Computed values

We ran r²SCAN+rVV10 on CaTlBr3 (P21/m) and found that its electron effective mass is 0.61 m_0.
When Mg2Zn2S3Te (Cm) is calculated with r²SCAN+rVV10, the electron effective mass is 0.22 m_0.
We ran WC on Bi2Se2ICl (Pmn21) and found that its electron effective mass is 0.45 m_0.
When AgAl3As2Te2 (P-4m2) is calculated with r2SCAN, the electron effective mass is 0.38 m_0.
When Sc5As3Se3 (Pmm2) is calculated with r2SCAN, the electron effective mass is 1.39 m_0.
We ran r²SCAN+rVV10 on BaRa3Te4 (Pm-3m) and found that its electron effective mass is 0.39 m_0.
We ran PBEsol on Al5P4Sb (Cm) (remark: doubtful) and found that its electron effective mass is 0.32 m_0.
We ran r2SCAN on Mg2PbMnO6 (R3) and found that its electron effective mass is 0.88 m_0.
When K4AuCuAs2 (C2/m) is calculated with r2SCAN, the electron effective mass is 0.39 m_0.
We ran HISS+SOC on a free-standing 2D crystal of SbTeCl (P3m1) (layer number N = 1) and found that its electron effective mass is 0.17 m_0.
When Ba6Hf3ZrO14 (Amm2) is calculated with r2SCAN, the electron effective mass is 0.55 m_0.
When Na2Li2PbSb2 (R-3m) is calculated with HSE06, the electron effective mass is 0.21 m_0.
We ran AK13 on Li4SO3H4 (Pm) (remark: doubtful) and found that its electron effective mass is 0.78 m_0.
We ran HSE06 on Mg2Sn3O8 (C2/m) and found that its electron effective mass is 0.32 m_0.
We ran HISS on CaTl2Br4 (C2/m) and found that its electron effective mass is 0.55 m_0.
When a free-standing 2D crystal of alpha-zirconium nitride chloride (Pmmn) (3-layer) is calculated with TM, the electron effective mass is 0.34 m_0.